Simulation summary

crystal; space group; functional; remark; ΔH_f [eV atom⁻¹]
hexagonal SrRhAs; P63/mmc, #194; HSE06; -; -0.92
orthorhombic BiSbIn2O6; Pmn21, #31; PBEsol; -; -1.40
rhombohedral Pb2Ge2S3Se; R-3m, #166; rev-vdW-DF2; doubtful: it includes the strain energy of another functional's geometry; -0.49
monoclinic In2Al2N3As; Pm, #6; r²SCAN-L; doubtful: it includes the strain energy of another functional's geometry; -0.47